Simulation summary

compound	space group	case	functional	remark	result
tetragonal Hg₂LiBSe₄	No. 82	(001) plane strained biaxially by +1.5%	r2SCAN	-	calculated lowest direct bandgap 1.000 eV
chalcopyrite zinc silicon diarsenide	No. 122	-	MS-B86bl	-	average volume per atom 22 A^3/atom
Ca2FeO2F2	I4/mmm	-	r2SCAN	without LO-TO splitting	highest phonon wavenumber at q = 0 (without LO–TO splitting) 590 cm-1
monoclinic sodium silver thorium sulfide (Na₂Ag₂ThS₄)	No. 12	-	r2SCAN	-	calculated band gap 2.0 eV
cubic lithium titanium ruthenium phosphide (LiTiRuP)	No. 216	-	LDA	-	lowest optical-branch frequency at the BZ center (negative for an imaginary mode) 262.8 cm-1
tetragonal Al₄Ga₃InSr₂Ba₂	No. 107	shear strain of +1.5% between the [110] and [001] directions	PBEsol	-	N(E) within ~0.4 eV of E_F 0.367 states/eV per atom; total energy per atom referenced to zero strain 0.465 meV per atom; shear stress τ 0.372 GPa
cubic SbRh₃	No. 221	lattice fixed to that of VRh₃	r2SCAN	-	electron-phonon interaction constant lambda 0.155; electron mean free path at room temperature 15.38 nm
trigonal Mo₃S₅Te	No. 156	-	r2SCAN+rVV10	-	N(E) within ~0.2 eV of E_F 0.331 states/eV per atom
monoclinic PtSn₂S₄Se₂	No. 12	(100) plane strained biaxially by -0.5%	rVV10	-	lowest optical-branch frequency at the BZ center (negative for an imaginary mode) 51.62 cm-1
tetragonal W₂Nb₂CN	No. 119	-	HSE06	doubtful: it includes the strain energy of another functional's geometry	E_form -0.4 eV atom⁻¹
tetragonal silver mercury aluminum selenide (AgHg₂AlSe₄)	No. 121	-	HSE06	-	calculated lowest direct bandgap 0.953 eV; hole eff. mass (directional harmonic avg.) 0.314 m0
CrRh3	Pm-3m	-	PBEsol+DMFT	-	largest long-lived d-shell local moment in the paramagnetic state 1.955 μ_B; largest instantaneous d-shell magnetic moment 2.815 μ_B; m*/m_band 2.852